DFT results

A (10-2)-oriented surface of Ca3Cd(O2)4 (#3) was studied in DFT (r2SCAN), where its surface formation energy equals 1.0 J m-2.
Within DFT (r2SCAN), a (31-1)-oriented surface of BaIn4O7 (#15) is found to have a surface formation energy of 0.8 J m-2.
A (10-11)-oriented surface of ZnH(OH) (#156) was studied in DFT (r2SCAN), where its surface formation energy equals 0.3 J m-2.
The (001) surface of BaLa3Ga4 (Pmmn) was studied in DFT (r2SCAN), where its surface formation energy equals 0.2 J m-2.